With DFT-LDA, we obtain for I at the Se position (site 6 of 8) in HfZrTa2Se8 [#8] (substitution level 1/16) a DOS near EF (about ±0.4 eV) of 0.417 states/eV per atom. With HSE06 hybrid DFT, we obtain for TiSn2 [#70] a DOS near EF (about ±0.4 eV) of 0.462 states/eV per atom. With r2SCAN meta-GGA, we obtain for a neutral native Ca interstitial in CaYZn10 [#47] (supercell of 24 atoms) a DOS near EF (about ±0.4 eV) of 0.253 states/eV per atom. Calculations on a neutral Zr interstitial in Sc3Zr3MnAs2 [P31m] (27-atom cell) with GGA-PBEsol yield a DOS near EF (about ±0.4 eV) of 0.944 states/eV per atom. Calculations on Sc at the Zr position (15-fold site) in Zr3AlN [#63] (substitution level 1/18) with vdW-DF-cx yield a DOS near EF (about ±0.4 eV) of 0.634 states/eV per atom. Calculations on neutral Bi on the Mg site (site 3 of 5) in Mg14InBi [#123] (supercell of 32 atoms) with r2SCAN+D3(BJ) yield a DOS near EF (about ±0.4 eV) of 0.395 states/eV per atom. Calculations on Pd at the Pt position (next to 9 Cu and 3 Pt) in PtCu [#26] (substitution level 1/12) with HSE12 yield a DOS near EF (about ±0.4 eV) of 0.388 states/eV per atom. With r2SCAN+D3(BJ), we obtain for Cl substituting for S (site 5 of 5) in Sn4S5SeTe2 [Pm] (1 in 10) a DOS near EF (about ±0.4 eV) of 0.236 states/eV per atom. With HSE06 hybrid DFT, we obtain for Ti3IrO [#63] a DOS near EF (about ±0.4 eV) of 0.456 states/eV per atom. Calculations on Mn at the W position in WAl5 [#182] (substitution level 1/6) with GGA-PBEsol yield a DOS near EF (about ±0.4 eV) of 0.221 states/eV per atom. With BEEF-vdW, we obtain for Zr at the Hf position in HfPd4Al3 [#166] (substitution level 1/4) a DOS near EF (about ±0.4 eV) of 0.485 states/eV per atom. Calculations on VPd3 [Pm-3m] with PBEsol+SOC yield a DOS near EF (about ±0.4 eV) of 1.051 states/eV per atom, a largest local spin magnetic moment μ_spin of 1.303 Bohr magnetons and a maximum absolute site-resolved orbital moment m_orb of 0.024 Bohr magnetons. With r2SCAN+D3(BJ), we obtain for a neutral Nb vacancy defect in Hf3TiNbN5 [#160] (supercell of 40 atoms) a DOS near EF (about ±0.4 eV) of 0.324 states/eV per atom. Calculations on Tl at the Al position in Fe2Al3Si [#227] (substitution level 1/12) with r2SCAN meta-GGA yield a DOS near EF (about ±0.4 eV) of 0.536 states/eV per atom. Calculations on a neutral S vacancy defect (next to 1 Ni) in a sheet of NiTa2S6 (supercell of 27 atoms) with GGA-PBEsol yield a DOS near EF (about ±0.4 eV) of 0.311 states/eV per atom, a spin polarization near the Fermi level of 0.66 % and a largest local spin magnetic moment μ_spin of 0.160 Bohr magnetons. With r2SCAN+D3(BJ)+SOC, we obtain for a neutral Ag-on-Pt antisite in LaPt2Ag3 [P6/mmm] (36-atom cell) a DOS near EF (about ±0.4 eV) of 0.370 states/eV per atom.